{"formula": "Cu5Rh3", "sg": "R-3m", "case": "neutral Rh on the Cu site (RhCu) (site 3 of 3), 32-atom cell, Cu-rich", "xc": "r2SCAN+SOC", "remark": "doubtful: it includes the strain energy of another functional's geometry", "formation enthalpy [eV]": 0.24}
{"formula": "V2Mo", "sg": "Fd-3m", "case": "neutral V-on-Mo antisite, 24-atom cell, Mo-rich", "xc": "MACE-MPA-0 (machine-learned potential)", "formation enthalpy [eV]": 0.50}
{"formula": "TiHf3S2Se6", "sg": "C2/m", "case": "neutral Hf vacancy (VHf) (next to 4 S and 2 Se), 36-atom cell, from the pure elements", "xc": "PET-OMat-S+D3(BJ) (machine-learned potential)", "formation enthalpy [eV]": 7.40}
{"formula": "Mo2NbTi", "sg": "F-43m", "case": "neutral Nb on the Ti site (NbTi), 32-atom cell, from the pure elements", "xc": "DFT (PBEsol)", "formation enthalpy [eV]": -0.09}
{"formula": "Cd2Mg2SeTe3", "sg": "Pmm2", "case": "neutral Cd vacancy (VCd) (next to 2 Se and 2 Te), 32-atom cell, from the pure elements", "xc": "BLYP+D3(BJ)", "remark": "doubtful: it includes the strain energy of another functional's geometry", "formation enthalpy [eV]": 3.03}
{"formula": "Cu2BaSi", "sg": "R-3m", "case": "neutral Si on the Cu site (SiCu), 32-atom cell, from the pure elements", "xc": "GAM", "remark": "doubtful: it includes the strain energy of another functional's geometry", "formation enthalpy [eV]": -0.03}
{"formula": "Cd4MgS2Se3", "sg": "Cm", "case": "neutral S vacancy (VS) (next to 4 Cd), 30-atom cell, from the pure elements", "xc": "rSCAN", "remark": "doubtful: it includes the strain energy of another functional's geometry", "formation enthalpy [eV]": 3.07}
{"formula": "PtIr9W2", "sg": "P4/mmm", "case": "neutral Ir vacancy (VIr) (site 3 of 4), 48-atom cell, from the pure elements", "xc": "HSE06 hybrid DFT", "remark": "doubtful: it includes the strain energy of another functional's geometry", "formation enthalpy [eV]": 3.41}
{"formula": "Al3Np", "sg": "Pm-3m", "case": "neutral B at an interstitial site (B_i), 32-atom cell, Al-rich", "xc": "r2SCAN meta-GGA", "remark": "not the ground state; doubtful: it includes the strain energy of another functional's geometry", "formation enthalpy [eV]": -0.12}
{"formula": "Ti2VPd9", "sg": "P4/mmm", "case": "neutral Pd-on-V antisite, 48-atom cell, from the pure elements", "xc": "r2SCAN meta-GGA", "formation enthalpy [eV]": 0.69}
{"formula": "NiTi3Zr3Sb2", "sg": "P31m", "case": "neutral Ni on the Sb site (NiSb), 27-atom cell, from the pure elements", "xc": "r2SCAN+rVV10", "formation enthalpy [eV]": 2.34}
{"formula": "SnGe3Si6", "sg": "I-4m2", "case": "neutral H interstitial, 30-atom cell, from the pure elements", "xc": "r2SCAN meta-GGA", "formation enthalpy [eV]": 1.64}